First-principles data

r2SCAN-L run on ordered Mg0.5Hg0.5S (#12) finished: E_form = -0.85 eV per atom
DFT-PBEsol run on ordered Ba1.5Sr0.5N2I (#1) finished: average volume per atom = 25.0 A^3/atom
r2SCAN+rVV10+SOC run on In2Pd (#140), -1.6% (100) biaxial strain finished: density of states within about 0.2 eV of the Fermi energy = 0.365 states/eV per atom
HSE12s run on L12 CoPt3 finished: frequency of the lowest Γ-point optical mode (negative values denote imaginary frequencies) = 111.7 cm^-1
DFT-HSE06 run on LiRhS2 (#164), shear strain of +1.5% between the [0001] and [1-100] directions finished: computed minimum direct band gap = 2.143 eV
r2SCAN+rVV10 run on Mo3S2Se3Te (#1) finished: frequency of the lowest Γ-point optical mode (negative values denote imaginary frequencies) = 55.17 cm^-1
DFT (LDA) run on Ba4O5Pb (#79), +1% (001) biaxial strain finished: computed minimum direct band gap = 2.584 eV
mBEEF run on CMo2N2Ti (#156) (remark: doubtful: the cells may be in different spin or electronic states, so their differences needn't come from the stated change) finished: density of states within about 0.2 eV of the Fermi energy = 0.251 states/eV per atom
DFT-r2SCAN run on Pd3Zn (Pm-3m), +1.5% biaxial strain in the (001) plane, other dimensions held finished: frequency of the lowest Γ-point optical mode (negative values denote imaginary frequencies) = 120.3 cm^-1
DFT-HSE06 run on Ta2NbWRu2 (Cmmm) finished: Debye temperature derived from elastic moduli = 395.7 K
revTPSS run on Co2GeNiSi (#187), P = 6 GPa finished: density of states within about 0.2 eV of the Fermi energy = 0.844 states/eV per atom
DFT-r2SCAN run on GaSb, +1.5% (110) biaxial strain finished: theoretical density = 5.393 g/cm^3, mean NN distance = 2.666 Å, min. Ga–1NN distance = 2.666 Å, first-shell Ga bond distance (max.) = 2.685 Å, (110) out-of-plane strain = -0.722 % [lab value: unstrained GaSb (F-43m): density = 5.62 g/cm³ (298 K)]